Within rVV10, tetragonal C5H5NO in P4_12_12 (P = 6 GPa) is found to have a calculated band gap of 2.93 eV.